Task: estimate the GGA-PBEsol result for Zn₆Au₈TiHf (space group Cmmm).
Answer: calculated Eg 0.0 eV